Computed values

formula, space group, theory, lattice parameter a [Å], lattice constant c [Å], volumetric mass density [g/cm³], mean nearest-neighbor separation [Å]
YAlN2, P3m1, DFT-PBEsol, 3.459, 5.436, 4.241, 1.977